Q: What does MACE-MPA-0 (machine-learned potential) give for LaBiO3 in C2/m?
A: The volume is 18.8 Å³/atom.